Within r2SCAN+rVV10, a (100)-oriented orthorhombic LuFeO3 surface [Pnma, no. 62] (5.5 Å film) is found to have an ionisation energy of 4.73 eV.
Within r2SCAN, a (010)-oriented MgPb2S3 surface [Immm, no. 71] (11.5 Å film) is found to have a theoretical bandgap of 1.36 eV.
Within PBEsol, a neutral zirconium antisite on the lutetium site (site 1 of 2) in Lu4Zr3O12 [P-1, no. 2] (38-atom cell, from the pure elements) is found to have an E_form of 1.88 eV.
MgCdZnS3 [Imm2] was studied in r2SCAN, where its electron effective mass equals 0.21 m_0.
A neutral Al-on-Ti antisite in Ti2MnPt2PdAl2 [P-4m2] (32-atom cell) was studied in HSE06, where its near-Fermi-level density of states (DOS, window half-width ≈ 0.4 eV) equals 0.323 states/eV per atom.
Within LDA, Nb substituting for Ti in Hf3TiAs4 [P3m1] (1 in 4) is found to have a near-Fermi-level density of states (DOS, window half-width ≈ 0.4 eV) of 0.381 states/eV per atom.
Gallium replacing aluminum in PdNi4AlP [P4/mmm, no. 123] (1 in 4) was studied in PBEsol, where its near-Fermi-level density of states (DOS, window half-width ≈ 0.4 eV) equals 0.303 states/eV per atom.
Within HSE06, nitrogen replacing carbon in Sc4C2SSe [P-6m2, no. 187] (1 in 8) is found to have a substitution energy of -2.27 eV.
Ca substituting for Mg in MgGeP2 [I-42d] (1 in 8) was studied in r2SCAN, where its a-axis length equals 5.844 Å, its c-axis length equals 10.50 Å, its mean dopant-site bond length (CN = 4) equals 2.718 Å and its volumetric strain based on volume per atom equals 1.905 %.
Ti4RuPd [P4/mmm] was studied in r2SCAN, where its theoretical bandgap equals 0.00 eV.
The (110) surface of RhCo [I41/amd] (10.2 Å film) was studied in PBEsol, where its work function equals 4.69 eV.
Within HSE06+D3(BJ), a sheet of W2ReS4Se2 [Cm] (2 layers) (remark: doubtful) is found to have a work function of 4.16 eV.
Within SevenNet-0 (machine-learned potential), La3N2S [P-3m1, no. 164] is found to have a formation enthalpy of -1.66 eV atom⁻¹.
Zr4PtAg [P4/mmm] was studied in MS-PBEl (remark: doubtful: it includes the strain energy of another functional's geometry), where its formation enthalpy equals -0.46 eV atom⁻¹.
WMoSSe2Te [P3m1, no. 156] was studied in LDA, where its theoretical energy gap between occupied and unoccupied states equals 0.057 eV.
a (100)-oriented HfTiCu surface [P4/nmm, no. 129] (7.6 Å film) was studied in HSE06 (remark: doubtful: it includes the strain energy of another functional's geometry), where its surface formation energy equals 2.17 J m⁻².
Within PBEsol, a neutral palladium-site vacancy in Pd2Au5Ag [Pbam, no. 55] (32-atom cell, from the pure elements) is found to have an E_form of 1.00 eV.
A (110) film of Mg3Zn2In (about 9 Å thick (on the ordered crystal's own axes)) was studied in r2SCAN, where its work function equals 3.77 eV.
Nb4Co3RuAl2 [C2, no. 5] was studied in HSE06, where its formation enthalpy equals -0.10 eV atom⁻¹.
Within r2SCAN, a neutral titanium antisite on the nickel site in TiRuNiAl [F-43m, no. 216] (32-atom cell) is found to have an avg. 1NN radial relaxation around the defect (+ outward, − inward) of 0.046 Å and a maximum displacement of a host atom from its unrelaxed position of 0.066 Å.
Within HSE06, a neutral zinc-site vacancy (next to 4 Ga and 8 Pd) in MgPd4Zn2Ga [P4/mmm, no. 123] (32-atom cell) is found to have a near-Fermi-level density of states (DOS, window half-width ≈ 0.4 eV) of 0.234 states/eV per atom.
Tantalum replacing calcium (11-fold site) in Ca2AuGe2 [C2/m, no. 12] (1 in 12) was studied in WC, where its near-Fermi-level density of states (DOS, window half-width ≈ 0.4 eV) equals 0.308 states/eV per atom.
a (110)-oriented ScPtAgZn surface [F-43m, no. 216] (6.8 Å film) was studied in LDA, where its work function equals 4.03 eV.
Within r2SCAN, Zr4V8W4CN7 [Fmm2, no. 42] is found to have an average distance from C to its 6 nearest neighbors of 2.163 Å.